{"formula": "MnP-type PdSn", "case": "(001) face, sites: 1", "xc": "RPA, on RPBE's structures", "carbon adsorption energy in the random phase approximation [eV]": 4.04}